{"compound": "ordered Mg0.2Hg0.4Zn0.4Te", "space_group": "Cm, #8", "system": "neutral antisite Hg on the Zn sublattice (Hg_Zn) (site 1 of 2), 30-atom supercell, elemental reference states", "method": "PET-MAD-S 1.6 (machine-learned potential)", "formation energy E_f [eV]": 0.6}
{"compound": "NbNiSi2", "space_group": "P4/nmm, #129", "system": "neutral Si monovacancy (V_Si) (4-fold site), 32-atom supercell, elemental reference states", "method": "PET-OMat-S (machine-learned potential)", "formation energy E_f [eV]": 2.6}